Simulation summary

crystal; space group; theory; result
neodymium diantimonide; Cmce, #64; DFT (r2SCAN); "intraband plasma frequency Ωp 3.9 eV; r.m.s. band velocity at the Fermi level 0.79 ×10⁶ m/s; ħω_ln 9.9 meV; ħω̄_2 11 meV; product λ⟨ω²⟩ of electron-phonon coupling strength and mean-square phonon energy 44 meV²; phonon energy ħω where cumulative λ(ω) reaches λ/2 11 meV"
BaCuIn2Ge; I4mm, #107; DFT (r2SCAN); "plasma frequency along the a axis 4.9 eV; ħω_p,c 2.5 eV"
ZrTa2N; P4/nmm, #129; DFT (r2SCAN); "intraband plasma frequency Ωp 4.6 eV; r.m.s. band velocity at the Fermi level 0.45 ×10⁶ m/s; ħω_ln 16 meV; ħω̄_2 24 meV; product λ⟨ω²⟩ of electron-phonon coupling strength and mean-square phonon energy 320 meV²; phonon energy ħω where cumulative λ(ω) reaches λ/2 15 meV"
HoCu4Ag; F-43m, #216; DFT (r2SCAN); "intraband plasma frequency Ωp 3.5 eV; r.m.s. band velocity at the Fermi level 0.34 ×10⁶ m/s; spin-summed density of states at the Fermi energy 0.59 per eV per atom; electron-phonon coupling parameter λep 0.32; transport EPC parameter 0.33; λtr-weighted median phonon energy 15 meV"
TiCu2P2; P-3m1; DFT (r2SCAN); "intraband plasma frequency Ωp 2.5 eV; r.m.s. band velocity at the Fermi level 0.44 ×10⁶ m/s; ħω_ln 22 meV; ħω̄_2 27 meV; product λ⟨ω²⟩ of electron-phonon coupling strength and mean-square phonon energy 99 meV²; phonon energy ħω where cumulative λ(ω) reaches λ/2 20 meV"
Zr5C3As2; R-3m; DFT (r2SCAN); "plasma frequency along the a axis 4.7 eV; ħω_p,c 1.8 eV"
C15 LaPt2; Fd-3m, #227; PBEsol + SOC; "intraband plasma frequency Ωp 2.7 eV; r.m.s. band velocity at the Fermi level 0.39 ×10⁶ m/s; ħω_ln 11 meV; ħω̄_2 12 meV; product λ⟨ω²⟩ of electron-phonon coupling strength and mean-square phonon energy 33 meV²; phonon energy ħω where cumulative λ(ω) reaches λ/2 10 meV"
Y2Sc2O; P4/mmm, #123; DFT (r2SCAN); "intraband plasma frequency Ωp 3.4 eV; r.m.s. band velocity at the Fermi level 0.30 ×10⁶ m/s; spin-summed density of states at the Fermi energy 1.03 per eV per atom; electron-phonon coupling parameter λep 0.55; transport EPC parameter 0.60; λtr-weighted median phonon energy 14 meV"